Simulation summary

When the reaction BH3* → BH2* + H* on Mo(110) precovered with 4.5 N(CH3)2 per nm² (1.12 nm² cell) is calculated with optB88-vdW//rev-vdW-DF2 (remark: not checked against measurements; the layer rearranges into a higher form than its reference, and a lower one may exist), the reaction energy with each species adsorbed separately is -0.14 eV. We ran optB88-vdW//rev-vdW-DF2 on HCOOH* → HCO* + OH* on the Ir(211) surface with 1.6 (EtCp) nm⁻² preadsorbed (periodic surface cell of 1.82 square nanometres) (remark: not checked against measurements) and found that its reaction energy with each species adsorbed separately is -0.85 eV. When the reaction AlCpCl2* → AlCl2* + (Cp)* on Al/Cu-terminated η2-CuAl(001) (axes b < c < a) is calculated with r2SCAN+rVV10//rev-vdW-DF2 (remark: this method puts whole depositions too far uphill), the reaction energy with each species adsorbed separately is 0.17 eV. When the O-transfer step from adsorbed HCOOH to the Rh(100) surface, HCOOH* → CHOH* + O* is calculated with rev-vdW-DF2 (remark: not checked against measurements), the reaction energy with each species adsorbed separately is -0.01 eV. When the reaction Si-O + NH3 → Si-NH2 + H-O of one molecule with one Si-O bond in non-crystalline CaMgSi$_{2}$O$_{6}$ (avg. over 3 typical bond sites) is calculated with rev-vdW-DF2 on r2SCAN+rVV10 geometries (remark: the same calculation in r2SCAN+rVV10 missed its lab check on reaction energies; a learned potential made the glass; the search is unsure in glasses with a metal; at some sites it includes a lasting rearrangement of the glass), the reaction energy relative to the gas-phase molecule and the pristine glass (negative = exothermic) is 1.13 eV. We ran optB88-vdW//rev-vdW-DF2 on the reaction CH3CH(CH3)CH3* → CH3C(CH3)CH3* + H* on Al/Ru-terminated RuAl(110) (remark: not checked against measurements) and found that its reaction energy with each species adsorbed separately is 0.41 eV. When the reaction (O)2Al(OiPr)* + H2O → (O)2Al(OH)* + iPrOH (co-reactant's ligand exchange; following O-H* + AlMe2(OiPr) → O-AlMe(OiPr)* + CH4 and then O-H* + O-AlMe(OiPr)* → (O)2Al(OiPr)* + CH4; the grafted Al is bonded to two O, one OH and one Si of the surface) on amorphous SiO$_{2}$ with a surface OH density of 4.1 nm⁻² (computational cell spanning 1.45 nm^2) is calculated with HSE06-D3(BJ)//r2SCAN+rVV10 (remark: not checked against measurements; one patch of a glass that a learned potential made), the reaction energy after byproduct desorption, relative to the separated reactants is 0.32 eV, the ΔE$_{rxn}$ (separated reactants → separated products, best site found) is 0.09 eV, the reaction energy ΔE from non-interacting reactants to adsorbed products, desorption not included is -1.49 eV and the ΔE for desorption of the volatile product is 1.81 eV. When CH$_{3}$CH(CH$_{3}$)NCHCNCH(CH$_{3}$)CH$_{3}$* → CH$_{3}$CH(CH$_{3}$)NCHCNC(CH$_{3}$)CH$_{3}$* + H* on Co/Si-terminated CoSi$_{2}$(110) is calculated with RPBE//rev-vdW-DF2 (remark: not checked against measurements), the reaction energy with each species adsorbed separately is 0.67 eV. When the SiH$_{3}$CH$_{3}$* → SiH$_{2}$CH$_{3}$* + H* step on Si-terminated NiSi$_{2}$(111) at a PF$_{3}$ precoverage of 1.7 nm⁻² (periodic surface cell of 1.15 square nanometres) is calculated with r2SCAN+rVV10//rev-vdW-DF2 (remark: not checked against measurements; an adsorbed state may be short-lived), the reaction energy with each species adsorbed separately is -1.00 eV. When the reaction CH3CH(CH3)NH2* → CH3CH(CH3)NH* + H* on Al-terminated NiAl(100) is calculated with optB88-vdW//rev-vdW-DF2 (remark: not checked against measurements), the reaction energy with each species adsorbed separately is -1.07 eV. When the reaction La-O + CH3OH → La-OCH3 + H-O of one molecule with one La-O bond in non-crystalline La$_{2}$O$_{3}$ (one typical site: 2.41 Å bond, attacked La with 6 O neighbors, leaving O with 4 La neighbors, angles to the bond 95°, 98° and 110°) is calculated with r2SCAN on r2SCAN+rVV10 geometries (remark: the same calculation in r2SCAN+rVV10 missed its lab check on reaction energies; a learned potential made the glass; other bonds change too; the search is unsure in glasses with a metal; the molecule falls apart with no barrier; the attacked bond doesn't fully break; the search may have missed a lower form), the reaction energy relative to the gas-phase molecule and the pristine glass (negative = exothermic) is 1.08 eV. When the elementary step SiH$_{2}$I* → SiH$_{2}$* + I* on the Si-terminated (210) surface of HfSi (cell with b < c < a) is calculated with optB88-vdW//rev-vdW-DF2 (remark: not checked against measurements), the reaction energy with each species adsorbed separately is -0.26 eV.